Simulation summary

Formula & Symmetry & System & Theory & Remark & Result \\
\hline
HfO$_2$($\bar{1}$11) (monoclinic, hydroxylated, 2.3 terminal OH nm⁻² + 2.3 bridging OH nm⁻²) & - & surface O atom (bonded to Hf, and to Hf of the adsorbate; accepting an H bond from O; level with the adsorbate-free surface's top heavy atom) beside the adsorbed product of the step O-Hf(NMe2)3* → O-HfH(NMe2)2* + MeN=CH2 (earlier: Hf(NMe2)4 binds at O-H and loses NMe2 as HNMe2), adsorption density 0.76 nm⁻² & r2SCAN on r2SCAN+rVV10 geometries & the product may have lower forms & ground-state Bader charge of O -1.24 e; Bader charge on O in the core-hole state, including the charge of the hole -0.74 e \\
amorphous InGaZnO4 of low density (4.75 g/cm³) & - & Ga atom (neighbours O at 1.80, 1.89 and 1.99 Å; H at 1.59 Å; nearest metal Zn at 3.20 Å; 1.59 Å from the defect) at an O vacancy holding one H (charge -1; as H on metal; the missing O was bonded to 2 In, 1 Ga and 1 Zn; nearest metals Ga at 1.7 Å, Zn at 2.6 Å, In at 2.6 Å, In at 3.0 Å and Zn at 3.4 Å) & HSE06 on r2SCAN geometries & such values missed their lab check; a learned potential made the glass; it may ionize in a larger cell; metals trap two of the electrons, and in HSE06 such forms are almost never as stable as charge +1; includes a lasting rearrangement of the glass & ⁷¹Ga quadrupolar coupling constant C_Q 24.0 MHz; quadrupole asymmetry parameter η 0.69 \\
a-InGaZnO (In:Ga:Zn = 1:4:1) & - & Ga atom (bonded to 4 O; 3.31 Å from the defect) at interstitial H (charge -1; as H on metal; nearest metals Ga at 1.5 Å, Zn at 1.7 Å, Ga at 2.9 Å, Ga at 3.3 Å and Ga at 3.4 Å) & HSE06 on r2SCAN geometries & such values missed their lab check; a learned potential made the glass; usually not the lowest form at this charge & ⁷¹Ga quadrupolar coupling constant C_Q -24.5 MHz \\
gaseous VH4⁺ & - & triplet, rearranged, cation of: vanadium tetrahydride & ωB97X-D3(BJ) & - & ZPE 0.803 eV; ω$_{min}$ (harmonic) 570 cm⁻¹; max. harmonic vib. freq. 3113 cm⁻¹ \\
sphalerite-type GaN with Ca and Si occupying 4.17% and 4.17% of the cation sublattice, respectively & - & stress-free, Ga$_{44}$Ca$_2$Si$_2$N$_{48}$ SQS supercell, one configuration & r2SCAN+rVV10 & - & effective coordination number of nitrogen 3.8; average bond distance of N to its bonded neighbors 1.937 angstrom \\
Si(110), with one H on each top Si atom, after adsorbing 2.4 HCl per nm² & - & 1.25 nm² cell & r2SCAN+rVV10 & a rebuilt layer, which a real surface needn't reach; from a provisional projection & mean ICOHP for Cl-Si pairs where the added Cl binds to 1 Si -6.95 eV; average Cl–Si ICOBI of added Cl atoms coordinated to 1 Si 0.88 \\
gas-phase reaction LaCl2(NiPr2) → LaCl2 + NiPr2 & - & - & a collision-limit estimate on ωB97M-V//PBE0-D3(BJ) & not checked against measurements & log10 of an upper bound on the high-pressure rate constant in s⁻¹ at 200 °C -22.5; log10 of an upper bound on the high-pressure rate constant in s⁻¹ at 300 °C -15.2; log10 of an upper bound on the high-pressure rate constant in s⁻¹ at 400 °C -10.0 \\
CHNH* → CNH* + H* on the Si-terminated CoSi$_2$(111) surface & - & - & optB88-vdW//rev-vdW-DF2 & not checked against measurements & ΔE of reaction with adsorbates at infinite separation 0.56 eV \\
a-InGaZnO (In:Ga:Zn = 1:1:2) & - & Ga atom (neighbours O at 1.77, 1.83, 1.86 and 2.06 Å; nearest metal Ga at 2.74 Å; 3.21 Å from the defect) at an O vacancy (charge +2; the missing O was bonded to 2 Ga and 1 Zn; nearest metals Zn at 1.9 Å, Ga at 2.2 Å, Zn at 2.5 Å, Zn at 2.6 Å and Ga at 2.9 Å) & LAK ΔSCF on r2SCAN geometries & not checked against measurements; a learned potential made the glass; includes a lasting rearrangement of the glass; without the cell's charged background, about 0.2 eV higher per unit of positive charge & Ga 2p chemical shift in binding energy, referenced to the average of all Ga sites in the defect-free film 0.26 eV \\
H_i at the Al$_3$Sc(111)/TiN(111) CSL interface (N-terminated TiN) & - & A = 0.87 nm² per solute, coincidence lattice of 1:4 surface meshes, azimuthal rotation 0°, TiN strained by -3.4% and -3.4% & DFT-PBEsol & the same calculation in r2SCAN missed its lab check; an idealized interface, with no sites tried inside the TiN; the conductor would break within itself first & Rice-Wang change in work of separation per solute atom, solute on the Al$_3$Sc fracture surface (negative if embrittling) -0.36 eV \\
dissociative attachment process e + SnCl$_2$Br$_2$ → Br + SnCl$_2$Br⁻ in the gas phase & - & - & PBE0-D3(BJ)//ωB97X-D3(BJ) & not checked against measurements & 0 K thermochemical limit for the reaction -1.01 eV \\
SiH3SiH2 adsorbed on Ir(111) precovered with 7.8 Si per nm² & - & 1.03 nm² cell & rev-vdW-DF2 & this method missed its lab check on clean surfaces & formation energy relative to SiH$_4$(g) and H$_2$(g) -0.86 eV \\
amorphous gallium-zinc oxide (1:2 Ga:Zn) & - & O atom (bonded to 1 Ga and 2 Zn; to 2 Ga and 2 Zn without the defect; 2.99 Å from the defect) at interstitial H (charge -1; as H on metal; nearest metals Zn at 1.6 Å, Zn at 1.6 Å, Zn at 2.6 Å, Zn at 2.8 Å and Zn at 3.5 Å) & DFT-r2SCAN & such values missed their lab check; a learned potential made the glass; usually not the lowest form at this charge; includes a lasting rearrangement of the glass; the sign means little, as η is near 1 & ¹⁷O quadrupolar coupling constant C_Q 1.93 MHz; quadrupole asymmetry parameter η 0.96 \\
amorphous indium-zinc oxide (1:3 In:Zn) & - & In atom (neighbours O at 2.09, 2.12, 2.14, 2.19 and 2.23 Å; nearest metal Zn at 2.98 Å; 2.37 Å from the defect) at an O vacancy holding one H (charge 0; as H on metal; the missing O was bonded to 2 In and 2 Zn; nearest metals Zn at 2.0 Å, In at 2.1 Å, In at 2.4 Å, Zn at 3.0 Å and Zn at 3.1 Å) & DFT-r2SCAN & a learned potential made the glass; this form is never the stable one in HSE06 & s-projected atomic spin population (PAW sphere) -0.001 electrons; p-orbital spin population in the atom's PAW sphere -0.001 electrons; local d spin magnetization in the PAW sphere 0.000 electrons \\
conversion of TiCl$_4$* + H* to TiCl$_3$* + HCl* on the Si termination of C49-TiSi$_2$(021) (cell axes a < c < b) & - & - & harmonic transition-state theory on rev-vdW-DF2 & this method missed its lab check on barriers; the path may rise further; only an estimate, as no saddle converged & log10 of the forward reaction rate per site in s⁻¹ at unit coverages and 200 °C 6.4; log10 of the forward reaction rate per site in s⁻¹ at unit coverages and 300 °C 7.5; log10 of the forward reaction rate per site in s⁻¹ at unit coverages and 400 °C 8.2 \\
amorphous Si3N4 with 4.3 F and 4.3 NH per nm² & - & etch step (*N)2SiF2 + H2O(g) → (*N)SiF2(OH) + *NH (H2O breaking the Si-N back bond; once the site has reacted with 1 HF), at a site where one Si atom starts bonded to F at 1.58, F at 1.58, N at 1.73, N at 1.74 Å, 1.16 nm² cell & rev-vdW-DF2//r2SCAN+rVV10 & not checked against measurements; one patch of a glass that a learned potential made; one site of one small amorphous model; the surface is metastable, as it has a lower form & energy of adsorption before the reaction step (negative if bound) -0.47 eV; reaction energy relative to the separated reactants, at the most favorable site found -1.16 eV \\
Ga$_2$O$_3$ in the amorphous phase & - & Ga atom (bonded to 4 O; 3.20 Å from the defect) at an O vacancy holding two H (charge 0; as two H on metals; the missing O was bonded to 3 Ga; nearest metals Ga at 1.8 Å, Ga at 1.8 Å, Ga at 2.5 Å, Ga at 3.1 Å and Ga at 3.5 Å) & HSE06 on r2SCAN geometries & such values missed their lab check; a learned potential made the glass & ⁷¹Ga quadrupolar coupling constant C_Q 25.1 MHz \\
the gas-phase reaction SnH3(NHMe) → SnH2 + MeNH2 & - & - & ωB97M-V//PBE0-D3(BJ) & not checked against measurements & ΔH‡ (298 K), one step 198.1 kJ/mol; Δ‡G (one step, 298 K, 1 bar) 199 kJ/mol; Δ‡G (one step, 500 K, 1 bar) 199 kJ/mol; Δ‡G (one step, 700 K, 1 bar) 200 kJ/mol \\
clean (111)-oriented platinum surface & - & one impact of a neutral 6.8 eV Xe atom, incident axis tilted 30° from the surface normal, two top-layer Pt atoms 0.83 and 1.94 Å off axis, slab T = 0 K & r2SCAN molecular dynamics & one trajectory, not a mean & maximum penetration depth of Xe below the topmost surface atom (negative if above it) -1.74 angstrom; projectile–Pt distance of closest approach 2.11 angstrom; highest recoil energy among the slab's platinum atoms 2.63 eV \\
Os$_2$Al$_3$ & I4/mmm, no. 139 & Os antisite on the Al site (Os$_{\mathrm{Al}}$), Al (2a) site & r2SCAN + dilute-defect thermodynamics & not checked against measurements & effective defect formation energy in the stoichiometric compound at low temperature 1.32 eV \\
one Co adatom on unsupported graphene with one missing C atom, under 6% biaxial tension & - & adsorption minimum, periodically repeated 71-atom sheet & r2SCAN+rVV10 & - & φ on the metal-atom side 4.60 eV \\
CsCl-type LuAu & - & r2SCAN-relaxed structure & LAK + Boltzmann transport with a constant mean free path & the same calculation in r2SCAN missed its lab check & apparent Hall density at T = 295 K based on the magnitude of the average R$_H$ 8.61 ×10²² cm⁻³; carrier Hall mobility normalised to a mean free path of 1 nm at 295 K 0.673 cm2/V·s \\
isolated system of one neutral oxygen atom and one neutral mercury atom & - & lowest state identified, spin-unrestricted SCF & scalar-relativistic r2SCAN & - & ⟨S²⟩ value at R = 1.8 Å 0.00; ⟨S²⟩ value at R = 2 Å 2.02 \\
splitting of CHCN* into co-products CH* and CN* on the (110) face of tungsten & - & - & harmonic transition-state theory on RPBE//rev-vdW-DF2 & - & log10(k$_1$/s⁻¹), forward step, T = 200 °C 9.8; log10(k$_1$/s⁻¹), forward step, T = 300 °C 10.4; log10(k$_1$/s⁻¹), forward step, T = 400 °C 10.8; 300 °C reverse rate constant per site at unit coverages, log10(k/s⁻¹) -1.7 \\
4H-carborundum & - & C-site P (P$_{\mathrm{C}}$), polytype 4H, cubic (k) C site, charge state +1, direction-averaged, carrier scattering of phonons omitted & HSE06 (partly with r2SCAN force constants) + T-matrix and Boltzmann transport & the same calculation in r2SCAN missed its lab check on dopants that give free carriers; the defect's scattering is probably a little low & lattice thermal conductivity κ$_L$ (300 K, 1e17 defects/cm³) 471 W/m·K; lattice component of the thermal conductivity at 300 K with 1 × 10¹⁸ defects per cm³ 466 W/m·K; 300 K lattice thermal conductivity at a defect density of 1E19 cm-3 430 W/m·K; lattice thermal conductivity κ$_L$ (300 K, 1e20 defects/cm³) 309 W/m·K; lattice thermal conductivity at 300 K for a defect concentration of 1 × 10²¹ cm⁻³ 163 W/m·K \\
Si0.5Ge0.5(100), with OH on each dimer's Si and H on its Ge, on alternate sides of the row & - & reaction O-H* + SiMe3(NMe2) → O-SiMe3* + HNMe2 (SiMe3(NMe2) = (dimethylamino)trimethylsilane), surface cell area 1.22 nm² & r2SCAN+rVV10 & one random arrangement of the alloy & length of the new Si-O bond in the product 1.65 angstrom \\
NiAl & Pm-3m & step along [1-11] on the (110) surface, unreconstructed, one layer high, from the vicinal (5 4 -1) surface with terraces 10.5 Å wide & r2SCAN+rVV10 on rescaled PBEsol geometries & such dipoles came out smaller than the few measured ones & dipole moment per step-edge period μ$_{step}$ (positive for a work function decrease) 0.264 D \\
loss of the cyclo-CCH$_2$CH$_2$CHCHCH$_2$CH$_2$CH ligand from Ru(cyclo-CCH$_2$CH$_2$CHCHCH$_2$CH$_2$CH)(CO)$_3$* to the Ru(0001) surface, leaving Ru(CO)$_3$* & - & - & r2SCAN+rVV10//rev-vdW-DF2 & the same calculation in rev-vdW-DF2 missed its lab check; a ligand is bound by another atom than usual; the saddle is mainly another motion than the bond's breaking & E$_a$ from the adsorbed reactant 0.06 eV \\
surface reaction CCHCHCHC(ads) → CHCHCHC(ads) + C(ads) on aluminum-terminated γ-TiAl(110) & - & - & rev-vdW-DF2 & this method missed its lab check & E$_a$ from the adsorbed reactant 1.65 eV \\
C on Se's site in free-standing monolayer SnSe (puckered) & - & - & r2SCAN+rVV10 with spin–orbit coupling & one charge is never the lowest in HSE06 (negative U); an unsure charge correction; such values missed their lab check & E(-1/-2) - E$_{VBM}$ 0.85 eV; E$_{CBM}$ - E(-1/-2) 0.45 eV; position of the -1/-2 defect transition level relative to E$_{vac}$ -3.79 eV \\
low quartz (silicon(IV) oxide) & - & Si vacancy (V$_{\mathrm{Si}}$), total magnetic moment 1 μB for q = -1 and 0 μB for q = -2, metastable configuration at q = -1 & DFT-HSE06 & one charge is never the lowest (negative U); such barriers missed their lab check, and real ones can be far lower & ΔE$_b$ for electron capture, q = -1 (classical, from potential energy curves along the configuration coordinate) 1.15 eV; Marcus barrier for electron capture in charge state -1 1.16 eV; Marcus barrier for hole capture in charge state -2 1.18 eV \\
bare RuAl(110) & - & surface Al atom (bonded to 6 Ru and 4 Al, and to Pt of the adsorbate; 0.2 Å below the adsorbate-free surface's top heavy atom; one of 2 alike) beside intact adsorbed Pt(MeCp)Me3, coverage 1.00 per nm² & r2SCAN ΔSCF on r2SCAN+rVV10 geometries & its lab check passed, but had no case like this; partly dissociated, with a bond stretched by over 18%; its calibration, in a metal, may not carry over; at best metastable, as a reacted form is lower & Al 2p3/2 binding energy (referenced to the Fermi level, calibrated to one measured line) 71.80 eV \\